{"compound": "GaAl6N7 (gallium aluminum nitride)", "space_group": "R3m", "system": "(0001) plane strained biaxially by +1%, remaining dimensions unchanged", "method": "PBEsol", "average distance from each atom to its closest neighbor [Å]": 1.905, "min. N–1NN distance [Å]": 1.893, "distance from N to its farthest first-shell neighbor [Å]": 1.962}
{"compound": "Nb-W-Mo compound Nb3W2Mo2", "space_group": "Fmm2", "system": "(001) plane strained biaxially by +2.25%, remaining dimensions unchanged", "method": "r2SCAN", "average distance from each atom to its closest neighbor [Å]": 2.769, "min. Nb–1NN distance [Å]": 2.800, "distance from Nb to its farthest first-shell neighbor [Å]": 3.378}
{"compound": "BiSbAs2O8", "space_group": "Pm", "system": "uniaxial ε_[001] = +3%, ε_⊥ = 0", "method": "rVV10", "average distance from each atom to its closest neighbor [Å]": 1.793, "min. O–1NN distance [Å]": 1.701, "distance from O to its farthest first-shell neighbor [Å]": 1.755}
{"compound": "Bi3ZnN (bismuth zinc nitride)", "space_group": "Pm-3m", "system": "using the Ir3ZnN cell parameters", "method": "PBE", "average distance from each atom to its closest neighbor [Å]": 2.208, "mean Bi-site bond distance (CN = 2) [Å]": 2.040}
{"compound": "GeSi5N8", "space_group": "I-4", "system": "uniaxial ε_[110] = -3%, ε_⊥ = 0", "method": "PBEsol", "average distance from each atom to its closest neighbor [Å]": 1.731, "min. Ge–1NN distance [Å]": 1.812, "distance from Ge to its farthest first-shell neighbor [Å]": 1.822}
{"compound": "Pb2ZnS2Te", "space_group": "I4mm", "system": "using the Pb2SnS2Te cell parameters", "method": "PBE", "average distance from each atom to its closest neighbor [Å]": 2.711, "average Zn-site bond length (first coordination sphere) [Å]": 2.277}
{"compound": "PbSiGe2", "space_group": "R3m", "system": "using the SnSiGe2 cell parameters", "method": "PBEsol", "average distance from each atom to its closest neighbor [Å]": 2.447, "mean Pb-site bond distance (CN = 4) [Å]": 2.623}
{"compound": "InSbTe3", "system": "2D sheet, biaxially strained in plane by +0.75%", "method": "PBEsol", "average distance from each atom to its closest neighbor [Å]": 2.965, "z_max − z_min of the atomic positions [Å]": 7.009, "min. In–1NN distance [Å]": 2.868, "distance from In to its farthest first-shell neighbor [Å]": 3.130}
{"compound": "Fe-Co-Pt compound Fe5Co3Pt2", "space_group": "P4/mmm", "system": "using the Fe5Co3Ni2 cell parameters", "method": "LDA", "average distance from each atom to its closest neighbor [Å]": 2.339, "mean Pt-site bond distance (CN = 14) [Å]": 2.633}
{"compound": "MnAl6", "space_group": "Cmcm", "system": "+2.25% biaxial strain in the (001) plane, other dimensions held", "method": "PBE", "average distance from each atom to its closest neighbor [Å]": 2.534, "min. Al–1NN distance [Å]": 2.460, "distance from Al to its farthest first-shell neighbor [Å]": 3.052}
{"compound": "Ge5Si9", "space_group": "R3m", "system": "(0001) plane strained biaxially by -4.5%, remaining dimensions unchanged", "method": "PBEsol", "average distance from each atom to its closest neighbor [Å]": 2.307, "min. Ge–1NN distance [Å]": 2.311, "distance from Ge to its farthest first-shell neighbor [Å]": 2.353}
{"compound": "GaIn3N4", "space_group": "P3m1", "system": "+5.4% shear strain between [11-20] and [0001]", "method": "PBEsol", "average distance from each atom to its closest neighbor [Å]": 2.069, "min. N–1NN distance [Å]": 1.928, "distance from N to its farthest first-shell neighbor [Å]": 2.179}
{"compound": "germanium selenide", "system": "2D sheet, using the GeTe cell parameters", "method": "LDA", "average distance from each atom to its closest neighbor [Å]": 2.567, "z_max − z_min of the atomic positions [Å]": 2.646, "mean Se-site bond distance (CN = 3) [Å]": 2.577}
{"compound": "In5AlP3As3", "space_group": "P3m1", "system": "under +3.6% shear between [11-20] and [1-100]", "method": "PBEsol", "average distance from each atom to its closest neighbor [Å]": 2.531, "min. P–1NN distance [Å]": 2.538, "distance from P to its farthest first-shell neighbor [Å]": 2.568}
{"compound": "Sn2S3Se", "space_group": "P3m1", "system": "(0001) plane strained biaxially by +2%, remaining dimensions unchanged", "method": "PBE+D3(BJ)", "average distance from each atom to its closest neighbor [Å]": 2.632, "min. S–1NN distance [Å]": 2.612, "distance from S to its farthest first-shell neighbor [Å]": 2.620}
{"compound": "HfZr2Ti3N6 (hafnium zirconium titanium nitride)", "space_group": "Cm", "system": "(001) plane strained biaxially by +3%, remaining dimensions unchanged", "method": "r2SCAN", "average distance from each atom to its closest neighbor [Å]": 2.185, "min. N–1NN distance [Å]": 2.101, "distance from N to its farthest first-shell neighbor [Å]": 2.336}
{"compound": "Ta5N6 (tantalum nitride)", "space_group": "P6_3/mcm", "system": "(10-10) plane strained biaxially by +4.5%, remaining dimensions unchanged", "method": "PBEsol", "average distance from each atom to its closest neighbor [Å]": 2.178, "min. N–1NN distance [Å]": 2.162, "distance from N to its farthest first-shell neighbor [Å]": 2.276}
{"compound": "Ta-Ru compound TaRu", "space_group": "P4/mmm", "system": "(110) plane strained biaxially by +2%, remaining dimensions unchanged", "method": "PBEsol", "average distance from each atom to its closest neighbor [Å]": 2.748, "min. Ru–1NN distance [Å]": 2.748, "distance from Ru to its farthest first-shell neighbor [Å]": 3.458}
{"compound": "CsRbCa2I6", "space_group": "P4/mmm", "system": "on the lattice of CsRbPb2I6", "method": "PBEsol", "average distance from each atom to its closest neighbor [Å]": 3.385, "mean Ca-site bond distance (CN = 6) [Å]": 3.128}
{"compound": "Si2GeSn", "space_group": "Pm", "system": "+4.5% biaxial strain in the (010) plane, other dimensions held", "method": "PBE", "average distance from each atom to its closest neighbor [Å]": 2.523, "min. Si–1NN distance [Å]": 2.448, "distance from Si to its farthest first-shell neighbor [Å]": 2.773}
{"compound": "1T-VS2", "space_group": "P-3m1", "system": "on the lattice of TiS2", "method": "rev-vdW-DF2", "average distance from each atom to its closest neighbor [Å]": 2.393, "mean V-site bond distance (CN = 6) [Å]": 2.393}
{"compound": "zinc chloride", "system": "2D sheet, biaxially strained in plane by -1%", "method": "PBE", "average distance from each atom to its closest neighbor [Å]": 2.479, "z_max − z_min of the atomic positions [Å]": 2.772, "min. Zn–1NN distance [Å]": 2.479, "distance from Zn to its farthest first-shell neighbor [Å]": 2.479}
{"compound": "In3AlN4 (indium aluminum nitride)", "space_group": "Pm", "system": "(100) plane strained biaxially by +1.5%, remaining dimensions unchanged", "method": "r2SCAN", "average distance from each atom to its closest neighbor [Å]": 2.040, "min. N–1NN distance [Å]": 1.896, "distance from N to its farthest first-shell neighbor [Å]": 2.257}
{"compound": "Zr4TiN5 (zirconium titanium nitride)", "space_group": "C2/m", "system": "(001) plane strained biaxially by +3%, remaining dimensions unchanged", "method": "PBE", "average distance from each atom to its closest neighbor [Å]": 2.246, "min. Ti–1NN distance [Å]": 2.240, "distance from Ti to its farthest first-shell neighbor [Å]": 2.297}
{"compound": "CuRuRhNiAl4", "space_group": "Pmm2", "system": "under +1.5% shear between [100] and [010]", "method": "r2SCAN", "average distance from each atom to its closest neighbor [Å]": 2.524, "min. Cu–1NN distance [Å]": 2.535, "distance from Cu to its farthest first-shell neighbor [Å]": 2.991}
{"compound": "rhombohedral potassium niobate", "space_group": "R3m", "method": "PBEsol", "remark": "doubtful", "average distance from each atom to its closest neighbor [Å]": 2.055, "d_min(Nb–any atom) [Å]": 1.883}
{"compound": "Ti5C2N3", "space_group": "C2/m", "system": "(001) plane strained biaxially by +1.5%, remaining dimensions unchanged", "method": "r2SCAN", "average distance from each atom to its closest neighbor [Å]": 2.127, "min. C–1NN distance [Å]": 2.110, "distance from C to its farthest first-shell neighbor [Å]": 2.168}
{"compound": "Sn3GeSi", "space_group": "R3m", "system": "-3% biaxial strain in the (0001) plane, other dimensions held", "method": "PBE", "average distance from each atom to its closest neighbor [Å]": 2.590, "min. Sn–1NN distance [Å]": 2.603, "distance from Sn to its farthest first-shell neighbor [Å]": 2.847}
{"compound": "Cs3BrI2", "space_group": "I4/mmm", "system": "(001) plane strained biaxially by -2.25%, remaining dimensions unchanged", "method": "PBEsol", "average distance from each atom to its closest neighbor [Å]": 3.649, "min. Br–1NN distance [Å]": 3.619, "distance from Br to its farthest first-shell neighbor [Å]": 3.676}
{"compound": "1T-titanium diselenide", "space_group": "P-3m1", "system": "(0001) plane strained biaxially by -2.4%, remaining dimensions unchanged", "method": "PBE+D3(BJ)", "average distance from each atom to its closest neighbor [Å]": 2.522, "min. Se–1NN distance [Å]": 2.522, "distance from Se to its farthest first-shell neighbor [Å]": 2.522}
{"compound": "MgZnSn2O6 (magnesium zinc tin oxide)", "space_group": "R3", "system": "using the MgZnGe2O6 cell parameters", "method": "LDA", "average distance from each atom to its closest neighbor [Å]": 1.914, "mean Sn-site bond distance (CN = 6) [Å]": 1.998}
{"compound": "Cs2LiInCl6 (cesium lithium indium chloride)", "space_group": "P4/mmm", "system": "(001) plane strained biaxially by +1.6%, remaining dimensions unchanged", "method": "PBEsol", "average distance from each atom to its closest neighbor [Å]": 2.713, "min. In–1NN distance [Å]": 2.397, "distance from In to its farthest first-shell neighbor [Å]": 2.611}